First-principles data

HSE06 hybrid DFT predicts that Sr2ZnCdO2S2 (Cm) has a computed direct gap Eg,dir of 3.287 eV and a hole conductivity effective mass (directional harmonic mean) of 0.566 m₀. HSE06 hybrid DFT gives ordered Sn1.5Si1.5Pb (Amm2, No. 38) (under 1 GPa) a volume of 29.6 Å³/atom. r2SCAN+D3(BJ) gives Se2I2BrCl (P1, No. 1) a cell length a of 5.752 angstrom, a b of 5.938 angstrom, a c of 6.563 angstrom, a density of 3.938 g/cc, a mean nearest-neighbour distance of 2.489 angstrom and a mean shortest distance from Cl to any other atom of 2.204 angstrom. BLYP predicts that La4ZrPb3O4 (I4mm, No. 107) has a DOS within ~0.4 eV of EF of 0.424 states/eV per atom. DFT (PBEsol) predicts that WV2B6 (P6/mmm) (remark: without LO-TO splitting) has a top zone-centre optical mode of 992 1/cm. r2SCAN meta-GGA gives Li2CaMgBr4Cl2 (P1) (-1% uniaxial strain along [010]) an εs of 8.5. HSE06 hybrid DFT predicts that Ca3S2Te (P-3m1) (-1.5% biaxial strain in the (0001) plane) has a computed direct gap Eg,dir of 2.844 eV. DFT (PBEsol) gives Sr2LaNi (P4mm, No. 99) a ρ × λ (directional average) of 20.24 10⁻¹⁶ Ω m², a basal-plane ρλ of 18.82 10⁻¹⁶ Ω m², an out-of-plane (c-axis) ρλ product of 23.82 10⁻¹⁶ Ω m², a Poisson's ratio (Hill) of 0.321, an aggregate compressional wave velocity VP of 2.908 km s⁻¹ and a transverse wave speed cT in a polycrystalline solid of 1.492 km s⁻¹.